DFT results

When BaSrMgTeO6 (space group P4/nmm) (wavelength: 213, thickness: 1200, diameter: 40, bias: 3, gap: HSE06, bands: semilocal) is calculated with AMSET (on r²SCAN's bands), the electron mobility in the photodiode is 51.3 cm2/V·s and the μp in the photodiode is 4.1 cm2/V·s.
When MgHfO3 (space group R3c) is calculated with AMSET (on r²SCAN's bands), the electron mobility in the photodiode is 12.1 cm2/V·s and the μp in the photodiode is 6.4 cm2/V·s.
We ran a device simulation on DFT inputs on BaAg4Te3 (space group Cmcm) (wavelength: 850, thickness: 1500, diameter: 30, bias: 3, gap: HSE06, bands: hse06, electron mobility: 250, hole mobility: 35) (remark: with an input set by hand) and found that its electron mobility in the photodiode is 250.0 cm2/V·s and its μp in the photodiode is 35.0 cm2/V·s.
When Ga4GeSb2Te (space group I-4) (wavelength: 940, thickness: 600, diameter: 5, bias: 1.2, gap: HSE06, bands: hse06) is calculated with AMSET (on HSE06's bands), the electron mobility in the photodiode is 8283.8 cm2/V·s and the μp in the photodiode is 594.3 cm2/V·s.